| Compound | Symmetry | System | Functional | Formation energy from the elements [eV/atom] |
|---|---|---|---|---|
| tetragonal KBa2CuO3 | P4/mmm | spin-unpolarized | r2SCAN meta-GGA | -2.05 |
| KVO3·H2O | Pnma | - | r2SCAN meta-GGA | -1.97 |